Computed values

HISS run on InGaZnO4 (space group P2/m), Zn_Ga, with its cations ordered, net spin 2 μB at charge +1 and 1 μB at charge 0, in a metastable form at charge +1 finished: ΔQ (+1/0) = 3.51 amu^½ Å, maximum ionic displacement between the +1 and 0 charge states = 0.20 Å
ωB97M-V//ωB97X-D3(BJ) run on the gas-phase dissociation Li(OH)⁻ → Li + OH⁻ (remark: not checked against measurements; more diffuse functions might bind the anion more) finished: dissociation energy D_0 = 2.75 eV
RPBE run on zirconium at the coincidence interface joining Cu(111) to bcc Ta(110), one solute atom per 0.78 nm², matched at 14:10 surface cells, rotated by 10.2°, Ta strained by 3.1% and -2.7% (remark: the same calculation in r2SCAN missed its lab check; an idealized interface, with no sites tried inside the Ta; the conductor would break within itself first) finished: ΔW_sep per solute atom (Rice-Wang), solute on the Cu fracture surface, negative for embrittlement = 0.50 eV
binary-encounter-Bethe (BEB) theory on Hartree-Fock orbitals with an ωB97M-V threshold run on gaseous PdCl2, name: palladium dichloride (remark: not checked against measurements; Hartree-Fock's electronic state may differ from DFT's) finished: maximum total electron-impact ionization cross section = 10.3 Å², peak position of the electron-impact ionization cross section = 75 eV
r2SCAN+rVV10 run on Zn/Zr co-doped zinc-blende GaN (8.33% Zn and 8.33% Zr, as fractions of cation sites), stress-free, one quasi-random Ga40Zn4Zr4N48 cell finished: effective coordination number (ECN) of Ga = 4.0, d_mean(Ga), bond length = 1.949 Å, effective coordination number (ECN) of Zr = 4.0, d_mean(Zr), bond length = 2.056 Å, effective coordination number (ECN) of Zn = 4.0, d_mean(Zn), bond length = 2.028 Å
a collision-limit estimate on ωB97M(2)//PBE0-D3(BJ) run on gas-phase reaction SnH2(NMe2)2 → SnH(NMe2)2 + H (remark: not checked against measurements) finished: upper-bound log10 k(p→∞) at 200 °C, with k in s⁻¹ = -15.6, upper-bound log10 k(p→∞) at 300 °C, with k in s⁻¹ = -9.9, upper-bound log10 k(p→∞) at 400 °C, with k in s⁻¹ = -5.9
scalar-relativistic r2SCAN run on two-atom system of uncharged Si and Cu in free space, lowest electronic state found, spin-unrestricted finished: expectation value of S² at a separation of 0.2 Å = 0.75, expectation value of S² at a separation of 0.25 Å = 0.76, expectation value of S² at a separation of 0.3 Å = 0.76, expectation value of S² at a separation of 0.35 Å = 0.90, expectation value of S² at a separation of 0.4 Å = 0.75, expectation value of S² at a separation of 0.45 Å = 0.76
DFT-r2SCAN run on Al3Sc (space group Pm-3m), C trapped at a vacancy of Al, C next to 3 Al and 2 Sc (remark: not checked against measurements) finished: ZPE-uncorrected E_bind(C_i–vacancy) with attraction taken as positive = 0.11 eV, vacancy trapping energy of interstitial carbon with zero-point correction (positive when trapping is favorable) = 0.11 eV
scalar-relativistic CCSD(T) run on two-atom system of uncharged Ni and W in free space, lowest electronic state found, head-on collision, by centre-of-mass energy (remark: not checked against measurements; lacks spin-orbit coupling, which matters here) finished: distance of closest approach at 10 eV = 1.474 Å
DFT (LDA) run on Ruddlesden-Popper form of Sr3Zr2O7, (001) film at 0% biaxial strain, space group Cmc21 (remark: not checked against measurements) finished: calculated Eg = 3.8 eV
r2SCAN-D4//ωB97X-D3(BJ) run on gas-phase dissociative ionization e⁻ + Sn(allyl)Cl3 → SnCl3⁺ + allyl + 2 e⁻ (remark: not checked against measurements) finished: reaction threshold energy from thermochemistry at 0 K = 10.67 eV
PBE0-D3(BJ)//ωB97X-D3(BJ) run on gas-phase dissociative electron attachment e⁻ + NiCl2(SMe2) → NiCl(SMe2) + Cl⁻ (remark: not checked against measurements) finished: reaction threshold energy from thermochemistry at 0 K = -0.27 eV
PBE0-D3(BJ)//ωB97X-D3(BJ) run on gas-phase ion-pair formation e⁻ + AlH(nBu) → AlH⁻ + nBu⁺ (rearranged) + e⁻ (remark: not checked against measurements) finished: reaction threshold energy from thermochemistry at 0 K = 8.60 eV
HISS run on Ge dangling bond backed by two Si and one Ge near the interface of SiO2 on relaxed Si0.5Ge0.5(001), 0.9 Å into the Si0.5Ge0.5 from interface 1, total charge 0, reaction: Ge• + HF → Ge-F + H (remark: one path at one site in one model; the released atom ends up bonded, not free; not checked against measurements) finished: relative energy of the initial state (zero: separated neutral dangling bond and HF gas molecule) = -0.13 eV, TS energy referenced to the separated reactants, neutral dangling bond and gas-phase HF = 1.40 eV, reaction energy referenced to isolated reactants, with the products fully separated = 1.02 eV
rev-vdW-DF2//r2SCAN+rVV10 run on bare (110) face of molybdenum, Mo(CO)6 adsorbed on a full inhibitor layer of hexanethiol (bound by HexSH → C6H13* + S* + ½ H2; 2.6 per nm²), 1.54 nm² cell (remark: not checked against measurements) finished: energy change on adsorption of the intact molecule (negative if bound) = -0.49 eV
RPBE ΔSCF on r2SCAN+rVV10 geometries run on Ru(0001)-p(2×2)-O (θ = 1/4, hcp sites), surface Ru atom (bonded to H and 9 Ru; 1.2 Å below the adsorbate-free surface's top heavy atom; one of 2 alike) beside intact adsorbed trisilylamine, coverage 0.99 per nm² (remark: its lab check passed, but had no case like this; at best metastable, as a reacted form is lower) finished: binding energy of the Ru 3d5/2 photoemission line (zero at the Fermi level, calibrated using one measured line) = 279.63 eV, XPS chemical shift of Ru 3d5/2 from the substrate component = -0.37 eV
ωB97M-V//ωB97X-D3(BJ) run on gaseous RhCp(PMe3), name: (cyclopentadienyl)(trimethylphosphine)rhodium (remark: not checked against measurements; a ground state's spin is unsure) finished: ionisation energy (vertical) = 5.98 eV, adiabatic ionization energy = 5.67 eV, electron affinity at the fixed neutral geometry = 0.38 eV, electron affinity (adiabatic) = 0.70 eV
r2SCAN-D4//ωB97X-D3(BJ) run on gas-phase ion-pair formation e⁻ + B(OiPr)2 → B(OiPr)⁺ + OiPr⁻ + e⁻ (remark: not checked against measurements) finished: reaction threshold energy from thermochemistry at 0 K = 10.41 eV
LAK + Boltzmann transport with a constant mean free path run on La2Rh3Si5 (space group Ibam), r2SCAN structure, axes c < a < b (remark: not checked against measurements) finished: transverse Lorentz-force magnetoresistance Δρ/ρ (mean over three axes, B × MFP = 100 T nm) = 6.1 %, transverse Lorentz-force magnetoresistance Δρ/ρ (mean over three axes, B × MFP = 1000 T nm) = 110 %, orbital magnetoresistance with field parallel to current (average of three axes, B times mean free path = 100 T nm) = 3.1 %, orbital magnetoresistance with field parallel to current (average of three axes, B times mean free path = 1000 T nm) = 39 %
r2SCAN+rVV10 run on wz-Zn0.67Mg0.33O with a cation-site Be concentration of 8.33%, stress-free, one quasi-random Zn28Mg16Be4O48 cell, lowest unconstrained path found for polarization reversal in 48 formula units (remark: not checked against measurements) finished: polarisation switching barrier = 51.7 meV per formula unit
transition-state theory on CCSD(T)//PBE0-D3(BJ) run on the gas-phase reaction ReO3(OiPr) → ReO3(OH) + propene (remark: not checked against measurements) finished: common logarithm of the unimolecular rate coefficient in the high-pressure limit (s⁻¹), 200 °C = -7.4, common logarithm of the unimolecular rate coefficient in the high-pressure limit (s⁻¹), 300 °C = -3.6, common logarithm of the unimolecular rate coefficient in the high-pressure limit (s⁻¹), 400 °C = -1.0
PBEsol on rescaled r2SCAN geometries run on Rh (space group Fm-3m), free-standing 0.96 nm diameter [110] nanowire, 14 atoms per repeat (remark: this method missed its lab check on elements' work functions) finished: work function = 4.94 eV
transition-state theory on r2SCAN+rVV10 run on BSG (Si30B8O72, B:Si = 4:15), reaction B-O + HF → B-F + H-O of one molecule with one B-O bond, at one 1.38 Å bond picked for a low product, with the attacked B bonded to 3 O, and the leaving O to 2 B at an angle of 130° to the bond (remark: not checked against measurements; the glass is a bond-switching model; may be several orders of magnitude too high; no tunnelling or back reaction) finished: log10 of the reaction rate constant k in s⁻¹ at 25 °C, starting from the molecular precursor state beside the bond = -0.2, decadic logarithm of the rate in s⁻¹, normalised per bond, with the dissolved molecules in equilibrium with 1 bar of gas at 25 °C = -0.5
r2SCAN ΔSCF run on hexagonal GaN, N_Ga, charge 0, atom: Ga with 4 N at 1.84 to 1.97 Å, 3.4 Å from the defect (remark: such values missed their lab check, which had only other elements) finished: Ga 2p XPS chemical shift relative to the defect-free host = -0.57 eV, initial-state term of ΔEB(Ga 2p) (defective minus perfect crystal) = -0.55 eV, final-state contribution to the Ga 2p core-level shift relative to the perfect crystal = -0.02 eV